First-principles data

formula, space group, system, functional, cell volume per atom [A^3/atom]
Zr2MoAu, "Fm-3m, no. 225", +3% biaxial strain in the (001) plane, EAM (force field), 20.5
Pt5Au, P4/mmm, at 15 GPa, TM, 14.6